First-principles data

PbTiGe2O7 in C2 by SevenNet-0 (machine-learned potential) (remark: without LO-TO splitting) -> highest Γ-point phonon frequency 812 cm-1
Ag7Al3 in C2/m by EAM (force field) (remark: without LO-TO splitting) -> highest Γ-point phonon frequency 241 cm-1
HfVCoSi2 in I-4m2 by DFT (LDA) (remark: doubtful; without LO-TO splitting) -> highest Γ-point phonon frequency 540 cm-1
Ag2GaO4 in I4_1/a by MACE-MPA-0 (machine-learned potential) (remark: without LO-TO splitting) -> highest Γ-point phonon frequency 537 cm-1
LiHfNO in Pmmn by DFT-PBEsol (remark: without LO-TO splitting) -> highest Γ-point phonon frequency 627 cm-1
C12H18Cd2Cl4N6Te2 in P-1 by PET-OMat-S+D3(BJ) (machine-learned potential) (remark: without LO-TO splitting) -> highest Γ-point phonon frequency 3346 cm-1
C4H6Cl10Si4 in P-1, at p = 2 GPa by HSE06+D3(BJ) (remark: without LO-TO splitting) -> highest Γ-point phonon frequency 3123 cm-1
CaLaCuS3 in Cmcm by MACE-MPA-0 (machine-learned potential) (remark: without LO-TO splitting) -> highest Γ-point phonon frequency 281 cm-1